Crystal	Space group	Theory	Result
RbAuPSeS<sub>2</sub>	C2/m	r²SCAN+rVV10 shifted to the HSE06 gap	RI (long-wavelength limit) 2.36; optical dielectric constant 5.57; index of refraction at 589 nm 2.52; double refraction at long wavelengths 0.103; refractive-index anisotropy at 589 nm 0.084; direct-transition absorption onset at α = 1 × 10⁴ cm⁻¹ 2.57 eV
BiAuO<sub>2</sub>	R-3m	r²SCAN shifted to the HSE06 gap + SOC	RI (long-wavelength limit) 2.51; optical dielectric constant 6.31; index of refraction at 589 nm 2.72; double refraction at long wavelengths 0.176; refractive-index anisotropy at 589 nm 0.278; direct-transition absorption onset at α = 1 × 10⁴ cm⁻¹ 2.60 eV
Rb2K3IO6	C2/m	r²SCAN shifted to the HSE06 gap	RI (long-wavelength limit) 1.69; optical dielectric constant 2.84; index of refraction at 589 nm 1.71; double refraction at long wavelengths 0.014; refractive-index anisotropy at 589 nm 0.016; reciprocal dispersive power 39
C10H8N4	P-1	r²SCAN+rVV10 shifted to the HSE06 gap	RI (long-wavelength limit) 1.86; optical dielectric constant 3.47; index of refraction at 589 nm 1.94; double refraction at long wavelengths 0.657; refractive-index anisotropy at 589 nm 0.780; reciprocal dispersive power 14
Bi<sub>2</sub>Ge<sub>3</sub>S<sub>6</sub>	C2/m	r²SCAN shifted to the HSE06 gap	RI (long-wavelength limit) 3.63; optical dielectric constant 13.2; index of refraction at 589 nm 4.59; double refraction at long wavelengths 0.146; refractive-index anisotropy at 589 nm 1.046; direct-transition absorption onset at α = 1 × 10⁴ cm⁻¹ 1.06 eV
LaGdHf<sub>2</sub>O<sub>7</sub>	Imma	r²SCAN shifted to the HSE06 gap	RI (long-wavelength limit) 2.01; optical dielectric constant 4.02; index of refraction at 589 nm 2.04; double refraction at long wavelengths 0.003; refractive-index anisotropy at 589 nm 0.003; reciprocal dispersive power 46
palladium pyrophosphate	C2/c	r²SCAN shifted to the HSE06 gap	RI (long-wavelength limit) 1.94; optical dielectric constant 3.77; index of refraction at 589 nm 2.03; double refraction at long wavelengths 0.138; refractive-index anisotropy at 589 nm 0.174; reciprocal dispersive power 12
Li<sub>8</sub>PuO<sub>6</sub>	R-3	r²SCAN shifted to the HSE06 gap	RI (long-wavelength limit) 1.74; optical dielectric constant 3.02; index of refraction at 589 nm 1.76; double refraction at long wavelengths 0.060; refractive-index anisotropy at 589 nm 0.067; reciprocal dispersive power 47